First-principles data

When an O atom (bonded to 2 Ga and 2 Zn; 2.48 Å from the defect) at interstitial H (charge +1; as a hydroxyl; nearest metals Ga at 2.3 Å, Zn at 2.5 Å, Zn at 2.6 Å, Ga at 2.6 Å and Zn at 2.8 Å) in InGaZnO4 quenched into the amorphous state at 270 K ps⁻¹ is calculated with r2SCAN (remark: such values missed their lab check; a learned potential made the glass; includes a lasting rearrangement of the glass), the C_Q (e²qQ/h) of ¹⁷O is 3.82 MHz and the electric field gradient asymmetry parameter is 0.67.

When an O atom (bonded to 2 In and 1 Ga; 2.68 Å from the defect) at interstitial H (charge -1; as H on metal; nearest metals In at 1.8 Å, In at 2.2 Å, Ga at 2.3 Å, In at 2.6 Å and Ga at 3.5 Å) in amorphous InGaO_x (In/Ga = 2/1) is calculated with r2SCAN (remark: such values missed their lab check; a learned potential made the glass; usually not the lowest form at this charge), the C_Q (e²qQ/h) of ¹⁷O is 5.73 MHz and the electric field gradient asymmetry parameter is 0.71.

When an O atom (bonded to 3 Ga and 1 Zn; 3.05 Å from the defect) at an O vacancy (charge +2; the missing O was bonded to 2 In, 1 Ga and 1 Zn; nearest metals In at 2.1 Å, Ga at 2.2 Å, Zn at 2.5 Å, Zn at 3.6 Å and In at 3.6 Å) in amorphous phase of In-Ga-Zn-O with 1:3:2 cation stoichiometry is calculated with HSE06 on r2SCAN geometries (remark: such values missed their lab check; a learned potential made the glass), the C_Q (e²qQ/h) of ¹⁷O is -3.92 MHz.

We ran r2SCAN on an O atom (bonded to 2 In and 1 Ga at 1.91 to 2.09 Å) in amorphous phase of In-Ga-Zn-O with 2:1:1 cation stoichiometry (defect-free quenched configuration #1) (remark: such values missed their lab check; a learned potential made the glass) and found that its C_Q (e²qQ/h) of ¹⁷O is 4.45 MHz and its electric field gradient asymmetry parameter is 0.41.

We ran r2SCAN on an O atom (neighbours Ga at 1.85 Å (which has 4 O), Ga at 1.92 Å (4 O), Ga at 1.96 Å (5 O); 2.21 Å from the defect) at an O vacancy (charge +2; the missing O was bonded to 3 Ga; nearest metals Ga at 2.0 Å, Ga at 2.2 Å, Ga at 2.4 Å, Zn at 3.1 Å and Ga at 3.1 Å) in amorphous GaZnO_x (Ga/Zn = 2/1) (remark: such values missed their lab check; a learned potential made the glass) and found that its C_Q (e²qQ/h) of ¹⁷O is 5.91 MHz and its electric field gradient asymmetry parameter is 0.16.

We ran r2SCAN on an O atom (bonded to 2 In and 2 Zn; 2.98 Å from the defect) at interstitial H (charge +1; as a hydroxyl; nearest metals Zn at 2.2 Å, Zn at 2.6 Å, In at 2.6 Å, In at 2.7 Å and In at 2.8 Å) in amorphous In-Ga-Zn oxide (In:Ga:Zn = 4:2:3) (remark: such values missed their lab check; a learned potential made the glass; the sign means little, as η is near 1) and found that its C_Q (e²qQ/h) of ¹⁷O is -1.83 MHz and its electric field gradient asymmetry parameter is 0.96.

We ran LAK on r2SCAN geometries on an O atom (bonded to 3 In and 1 Zn at 1.98 to 2.28 Å) in amorphous In-Ga-Zn oxide (In:Ga:Zn = 3:1:2) (defect-free, quenched sample 6) (remark: such values missed their lab check; a learned potential made the glass) and found that its C_Q (e²qQ/h) of ¹⁷O is 2.27 MHz.

When an O atom (bonded to 3 In and 1 Ga; 3.12 Å from the defect) at an O vacancy (charge 0; the missing O was bonded to 1 In and 2 Ga; nearest metals Ga at 1.6 Å, In at 1.7 Å, Ga at 2.4 Å, Zn at 2.6 Å and In at 3.4 Å) in amorphous phase of In-Ga-Zn-O with 3:1:1 cation stoichiometry is calculated with LAK on r2SCAN geometries (remark: such values missed their lab check; a learned potential made the glass), the C_Q (e²qQ/h) of ¹⁷O is 3.34 MHz.

We ran r2SCAN on an O atom (bonded to 1 In and 3 Zn; 3.00 Å from the defect) at interstitial H (charge -1; as H on metal; nearest metals In at 1.8 Å, In at 1.9 Å, Zn at 2.2 Å, Zn at 2.9 Å and Zn at 3.2 Å) in amorphous phase of In-Ga-Zn-O with 1:1:2 cation stoichiometry (remark: such values missed their lab check; a learned potential made the glass; usually not the lowest form at this charge; includes a lasting rearrangement of the glass; the sign means little, as η is near 1) and found that its C_Q (e²qQ/h) of ¹⁷O is 1.83 MHz and its electric field gradient asymmetry parameter is 0.91.

When an O atom (bonded to 4 In at 2.12 to 2.28 Å) in amorphous InGaO_x (In/Ga = 3/1) (defect-free quenched configuration #1) is calculated with LAK on r2SCAN geometries (remark: such values missed their lab check; a learned potential made the glass), the C_Q (e²qQ/h) of ¹⁷O is -2.06 MHz.

When an O atom (bonded to 3 In and 1 Zn; 3.07 Å from the defect) at an O vacancy holding one H (charge +1; as H on metal; the missing O was bonded to 3 In and 1 Zn; nearest metals Zn at 1.9 Å, In at 2.2 Å, In at 2.6 Å, In at 2.7 Å and Zn at 2.7 Å) in amorphous InZnO_x (In/Zn = 1/1) is calculated with r2SCAN (remark: such values missed their lab check; a learned potential made the glass), the C_Q (e²qQ/h) of ¹⁷O is -2.70 MHz and the electric field gradient asymmetry parameter is 0.37.

When an O atom (bonded to 4 Ga; to 3 Ga without the defect; 3.13 Å from the defect) at an O vacancy holding two H (charge 0; as two H on metals; the missing O was bonded to 3 Ga; nearest metals Ga at 1.8 Å, Ga at 1.8 Å, Ga at 2.5 Å, Ga at 3.1 Å and Ga at 3.5 Å) in amorphous-phase Ga2O3 is calculated with r2SCAN (remark: such values missed their lab check; a learned potential made the glass; the sign means little, as η is near 1), the C_Q (e²qQ/h) of ¹⁷O is -2.26 MHz and the electric field gradient asymmetry parameter is 0.90.

When an O atom (bonded to 3 In; 3.25 Å from the defect) at interstitial H (charge -1; as H on metal; nearest metals Zn at 1.7 Å, Zn at 1.7 Å, Ga at 2.8 Å, Zn at 3.0 Å and In at 3.1 Å) in amorphous phase of In-Ga-Zn-O with 5:1:6 cation stoichiometry is calculated with r2SCAN (remark: such values missed their lab check; a learned potential made the glass; usually not the lowest form at this charge), the C_Q (e²qQ/h) of ¹⁷O is 5.11 MHz and the electric field gradient asymmetry parameter is 0.38.

We ran LAK on r2SCAN geometries on an O atom (neighbours Zn at 2.00 Å (which has 4 O), Zn at 2.00 Å (3 O), Zn at 2.03 Å (4 O), In at 2.19 Å (6 O); 2.61 Å from the defect) at interstitial H (charge -1; as H on metal; nearest metals Zn at 1.7 Å, Zn at 1.7 Å, In at 2.7 Å, In at 3.0 Å and Zn at 3.0 Å) in amorphous InZnO_x (In/Zn = 1/5) (remark: such values missed their lab check; a learned potential made the glass; usually not the lowest form at this charge) and found that its C_Q (e²qQ/h) of ¹⁷O is 1.88 MHz and its electric field gradient asymmetry parameter is 0.75.

We ran LAK on r2SCAN geometries on an O atom (bonded to 1 Ga and 3 Zn; 2.73 Å from the defect) at interstitial H (charge -1; as H on metal; nearest metals Zn at 1.7 Å, In at 1.8 Å, Zn at 2.6 Å, Ga at 3.2 Å and Zn at 3.2 Å) in amorphous In-Ga-Zn oxide (In:Ga:Zn = 1:1:4) (remark: such values missed their lab check; a learned potential made the glass; usually not the lowest form at this charge) and found that its C_Q (e²qQ/h) of ¹⁷O is -2.66 MHz.

When an O atom (bonded to 2 Ga and 2 Zn at 1.87 to 2.45 Å) in amorphous Ga-Zn oxide (Ga:Zn = 1:2) (defect-free, quenched sample 1) is calculated with r2SCAN with semicore states (remark: such values missed their lab check; a learned potential made the glass), the C_Q (e²qQ/h) of ¹⁷O is -2.23 MHz.